Calculated properties

O9ReW2 (space group P-3m1), -1% uniaxial strain parallel to [11-20]
functional: GGA-PBE
N(E) within ~0.4 eV of EF: 0.141 states/eV per atom
strain energy Es: 0.974 meV atom⁻¹
σ (uniaxial, tension positive): -2.218 GPa